Calculated properties

[PBEsol] α-cristobalite SiO2(101) with 4.9 single silanols per nm², band of the antisymmetric Hf-Cl stretch of Cl bonded to Hf (one mode per cell) at the reacting site after the step Mg-O-H* + HfCl4 → Mg-O-HfCl3* + HCl (earlier: MgCp2 binds at O-H and loses Cp as CpH, then H2O replaces the grafted group's Cp with OH, releasing CpH), 1.6 nm² cell (remark: the product may have lower forms): mean length of the stretching bonds = 2.326 Å